First-principles data

Compound	Space group	experiment	Functional	Result
cubic RhLiK$_{2}$H$_{6}$	#225	-	HSE06	polycrystalline Poisson's ratio ν (Hill average) 0.276; longitudinal acoustic velocity (polycrystalline average) 4.557 km/s; polycrystalline transverse sound velocity 2.534 km/s; Debye temperature from elastic wave velocities 367.1 K
Y4Co4InGa	C2	-	r2SCAN	polycrystalline Poisson's ratio ν (Hill average) 0.307; longitudinal acoustic velocity (polycrystalline average) 4.360 km/s; polycrystalline transverse sound velocity 2.300 km/s; Debye temperature from elastic wave velocities 285.7 K
rock-salt scandium(III) nitride	-	Debye temperature 721 K	PBEsol	polycrystalline Poisson's ratio ν (Hill average) 0.191; longitudinal acoustic velocity (polycrystalline average) 9.982 km/s; polycrystalline transverse sound velocity 6.167 km/s; Debye temperature from elastic wave velocities 905.6 K
fluorite-type magnesium difluoride	#225	MgF2 (P42/mnm): Poisson's ratio 0.269	PBEsol	polycrystalline Poisson's ratio ν (Hill average) 0.349
cubic TcCaF$_{6}$	#225	-	PBEsol	polycrystalline Poisson's ratio ν (Hill average) 0.331
cubic AgHf$_{2}$S$_{4}$	#227	-	HSE06	polycrystalline Poisson's ratio ν (Hill average) 0.380
CoNi3	Imm2	-	r2SCAN	polycrystalline Poisson's ratio ν (Hill average) 0.324; longitudinal acoustic velocity (polycrystalline average) 6.083 km/s; polycrystalline transverse sound velocity 3.103 km/s; Debye temperature from elastic wave velocities 471.8 K
cubic Fe$_{9}$S$_{8}$	#225	-	SevenNet-l3i5 (machine-learned potential)	polycrystalline Poisson's ratio ν (Hill average) 0.467; longitudinal acoustic velocity (polycrystalline average) 5.661 km/s; polycrystalline transverse sound velocity 1.400 km/s; Debye temperature from elastic wave velocities 197.3 K
cubic InZnRhIr	#215	-	MACE-MPA-0 (machine-learned potential)	polycrystalline Poisson's ratio ν (Hill average) 0.332; longitudinal acoustic velocity (polycrystalline average) 4.413 km/s; polycrystalline transverse sound velocity 2.213 km/s; Debye temperature from elastic wave velocities 296.5 K
cubic Sn$_{4}$Pt$_{4}$Ba$_{3}$	#217	-	PBEsol	polycrystalline Poisson's ratio ν (Hill average) 0.422
BaPdSn	P213	-	PBEsol	polycrystalline Poisson's ratio ν (Hill average) 0.365; longitudinal acoustic velocity (polycrystalline average) 3.251 km/s; polycrystalline transverse sound velocity 1.499 km/s; Debye temperature from elastic wave velocities 162.6 K
monoclinic Al$_{2}$PtCo	#4	-	r2SCAN	polycrystalline Poisson's ratio ν (Hill average) 0.265; longitudinal acoustic velocity (polycrystalline average) 5.684 km/s; polycrystalline transverse sound velocity 3.214 km/s; Debye temperature from elastic wave velocities 447.4 K
cubic FeRuTaSc	#216	-	PBEsol	polycrystalline Poisson's ratio ν (Hill average) 0.298; longitudinal acoustic velocity (polycrystalline average) 5.608 km/s; polycrystalline transverse sound velocity 3.007 km/s; Debye temperature from elastic wave velocities 407.0 K
hexagonal V$_{3}$Ta$_{3}$Si$_{2}$Ge	#174	-	r2SCAN	polycrystalline Poisson's ratio ν (Hill average) 0.253; longitudinal acoustic velocity (polycrystalline average) 5.947 km/s; polycrystalline transverse sound velocity 3.420 km/s; Debye temperature from elastic wave velocities 459.7 K
cubic Zn$_{6}$Ru	#225	-	PBEsol	polycrystalline Poisson's ratio ν (Hill average) 0.301; longitudinal acoustic velocity (polycrystalline average) 4.985 km/s; polycrystalline transverse sound velocity 2.661 km/s; Debye temperature from elastic wave velocities 361.4 K
orthorhombic ordered SrMn$_{2}$Si$_{1.5}$Ge$_{0.5}$	#38	-	r2SCAN	polycrystalline Poisson's ratio ν (Hill average) 0.180; longitudinal acoustic velocity (polycrystalline average) 5.462 km/s; polycrystalline transverse sound velocity 3.412 km/s; Debye temperature from elastic wave velocities 412.9 K